Calculated properties

Task: estimate the transition-state theory on HSE06-D3(BJ)//r2SCAN+rVV10 result for tricarbonyl(trimethylenemethane)ruthenium adsorbed on a full inhibitor layer of tris(dimethylamino)(methyl)silane (bound by SiMe(NMe2)3 + H* → SiC5H15N2* + C2H7N; 1.4 per nm²) on amorphous SiO2 with 4.1 OH/nm² (1.45 nm² cell, gas at 10 Pa) (remark: not checked against measurements; one patch of a glass that a learned potential made; the slab has a lower form; with estimated vibrations).
Answer: log10 of the equilibrium fractional coverage by the intact molecule at 250 °C, ignoring reactions -7.8